IrMoNb2O8 (space group Imm2) | PBEsol+DMFT | largest lasting moment of a d shell in the paramagnet: 0.895 μB | largest instantaneous moment of a d shell: 1.715 μB
B4CoFe2Ni (space group Pm), Pm atomic arrangement | PBEsol+DMFT | largest lasting moment of a d shell in the paramagnet: 0.692 μB | largest instantaneous moment of a d shell: 1.808 μB | mass enhancement of the quasiparticles: 2.213
B31 NiSi, applied [001]–[010] shear of +6.75% | PBEsol+DMFT | largest lasting moment of a d shell in the paramagnet: 0.000 μB | largest instantaneous moment of a d shell: 0.973 μB | mass enhancement of the quasiparticles: 1.110
Co2IrNb (space group Fm-3m), using the NbCo2Al cell parameters | PBEsol+DMFT | largest lasting moment of a d shell in the paramagnet: 0.872 μB | largest instantaneous moment of a d shell: 1.739 μB | mass enhancement of the quasiparticles: 2.252
Au4MnGa (space group Cmmm) | PBEsol+DMFT | largest lasting moment of a d shell in the paramagnet: 3.830 μB | largest instantaneous moment of a d shell: 3.923 μB
Ba2MoO6Sc (space group C2/m), using the Ca2ScMoO6 cell parameters | PBEsol+DMFT | largest lasting moment of a d shell in the paramagnet: 0.454 μB | largest instantaneous moment of a d shell: 1.619 μB | mass enhancement of the quasiparticles: 1.427
CuZn2P2O8 (space group P-1) | PBEsol+DMFT | largest lasting moment of a d shell in the paramagnet: 0.872 μB | largest instantaneous moment of a d shell: 0.942 μB
Fe8V (space group I4/mmm), under biaxial strain of -1.5% in the (001) plane | PBEsol+DMFT | largest lasting moment of a d shell in the paramagnet: 1.571 μB | largest instantaneous moment of a d shell: 2.240 μB
CoPd (space group R-3m), at 9 GPa | PBEsol+DMFT | largest lasting moment of a d shell in the paramagnet: 1.820 μB | largest instantaneous moment of a d shell: 1.940 μB
Cs2H6MnNa (space group P-3m1), under biaxial strain of -1.5% in the (0001) plane | PBEsol+DMFT | largest lasting moment of a d shell in the paramagnet: 2.246 μB | largest instantaneous moment of a d shell: 2.524 μB
CdCrPt2 (space group P4/mmm) | PBEsol+DMFT | largest lasting moment of a d shell in the paramagnet: 3.464 μB | largest instantaneous moment of a d shell: 3.714 μB
PbPd7 (space group Fm-3m) | PBEsol+DMFT | largest lasting moment of a d shell in the paramagnet: 0.081 μB | largest instantaneous moment of a d shell: 0.711 μB | mass enhancement of the quasiparticles: 1.139
BaNiO5PdY (space group P4mm) | PBEsol+DMFT | largest lasting moment of a d shell in the paramagnet: 0.921 μB | largest instantaneous moment of a d shell: 1.525 μB | mass enhancement of the quasiparticles: 3.322
NiCuPt (space group Imma), at 4.5 GPa | PBEsol+DMFT | largest lasting moment of a d shell in the paramagnet: 0.439 μB | largest instantaneous moment of a d shell: 1.017 μB | mass enhancement of the quasiparticles: 2.186
NbWCo10 (space group P312), at 4.5 GPa | PBEsol+DMFT | largest lasting moment of a d shell in the paramagnet: 0.465 μB | largest instantaneous moment of a d shell: 1.731 μB | mass enhancement of the quasiparticles: 1.667
Co2Ga2Ir2RuZn (space group P4mm) | PBEsol+DMFT | largest lasting moment of a d shell in the paramagnet: 0.803 μB | largest instantaneous moment of a d shell: 1.694 μB | mass enhancement of the quasiparticles: 2.205